DFT results

iron tetraphosphide [P21/c]; PBE, averaged at 300 K; avg. m_h*: 0.81 m_0
Cd(NH3)2Br2 [Cmm2]; r2SCAN+rVV10; cell volume per atom: 13 Å^3/atom
KI2O5F [Cm]; r2SCAN+rVV10 (remark: without LO-TO splitting); highest phonon wavenumber at q = 0 (without LO–TO splitting): 835 1/cm
AgNbCl6 [R-3]; r2SCAN+rVV10; E_f: -1.4 eV/atom